First-principles data

| Compound | Space group | Theory | Result |
|---|---|---|---|
| Co2CO3Cl2 | P21/m | r2SCAN+U+rVV10 | volume 14.5 Å³ per atom |
| MoNb2Zr | P4/mmm | r2SCAN | formation energy 0.00 eV per atom |
| CaBiFeO5 | P21/c | r2SCAN+U | electron density of states mass 0.71 m_e; effective density of conduction states at 300 K 1.5e+19 per cm³; distance to the next conduction band of its spin 0.50 eV; hole mass 11 m_e; hole density of states mass 10 m_e; effective density of valence states at 300 K 7.9e+20 per cm³ |
| BiBa4AsO | Cmcm | r2SCAN+rVV10 | hole mass (along c) 0.27 m_e; hole mass (along a) 0.32 m_e; hole mass (along b) 6.7 m_e |
| Mn4ZrCaSi4 | P4/mmm | r2SCAN | states at the Fermi level per eV per atom of its element (Ca 3d) 0.16; states at the Fermi level per eV per atom of its element (Zr 4d) 0.43; states at the Fermi level per eV per atom of its element (Mn 3d) 0.56; states at the Fermi level per eV per atom of its element (Si 3p) 0.10 |
| PdPbBaF6 | Aea2 | r2SCAN | energy above hull 7 meV/atom; cohesive energy 4.31 eV/atom; density 6.05 g/cm³; formation energy with spin-orbit coupling -2.683 eV/atom |
| alpha-TeI | P-1 | r2SCAN + spin-orbit coupling | valence spin splitting 0.00 meV; valence spin splitting coefficient α 0.00 eV Å; conduction spin splitting 0.00 meV; conduction spin splitting coefficient α 0.00 eV Å |
| Pt2GaSb | P-6m2 | r2SCAN | nearest neighbours (Pt–Pt) 2.64 Å; nearest neighbours (Pt–Ga) 2.66 Å; nearest neighbours (Pt–Sb) 2.70 Å |